First-principles data

1. C₈H₂Cl₄O₄ (C2/m), at 3 GPa: HSE06+D3 maximum first-shell bond length around chlorine 1.692 Å, ΔV/V0 -17.93 %